r2SCAN on r2SCAN+rVV10 geometries gives a Br atom (in Br3Ti; bonded to Ti, and to Si of the surface) of reacted TiBr4 (split into Br3Ti (on Ni and Si) and Br (on Si)) on pristine NiSi(010) in the Pnma setting with b as the smallest lattice parameter (at a coverage of 0.89/nm²) (remark: the thin slab distorts; the surface is metastable, as it has a lower form; other products may be lower) a Bader charge on Br in the ground state of -0.61 e, a Bader charge on core-ionised Br, counting the hole's positive charge of -0.04 e and an adsorbate Bader electron gain in the core-hole state (overstates charge transfer) of 0.58.
r²SCAN predicts that one additional Br atom incorporated in an amorphous TiSi matrix (in one cell, at the highest saddle of the easiest endless path, with nearby atoms Ti 2.42, Ti 2.52, Ti 2.55, Si 2.56, Ti 2.56, Si 2.77, Ti 2.77 Å away) (remark: a learned potential made the glass) has a q_Bader(Br) of -0.95 e, an approximate partial atomic volume of bromine of 26.7 Å3 and a largest displacement of any host atom (here Si) of 1.20 Å.